DFT results

| Crystal | Space group | System | Theory | Result |
|---|---|---|---|---|
| hexagonal KCuTe | P6$_{3}$/mmc | - | r2SCAN+rVV10 | mass density 4.56 g/cm3; E$_{compound}$ − E$_{competing}$ phases 2 meV per atom; E$_{coh}$ per atom 3.21 eV atom⁻¹ |
| monoclinic Cu$_{2}$FeAlO$_{4}$ | P2/c | - | r2SCAN+U | V/N 11 Å³/atom |
| cubic Na$_{4}$Li$_{8}$Sn$_{3}$Bi | Pm$\bar{3}$m | - | r²SCAN | transparency bandwidth above the lowest plasmon energy 0.72 eV; spectral bandwidth of optical hyperbolicity 0.00 eV; chroma C* 29; perceptual lightness L* 47; a* value -4; CIE b* -29 |
| monoclinic KTl$_{3}$Cu$_{4}$O$_{4}$ | Cm | temperature: 300 | r2SCAN+U | r²SCAN+U Boltzmann transport lattice thermal conductivity κ$_{lat}$ along [001] at 300 K 0.50 W/(m·K) |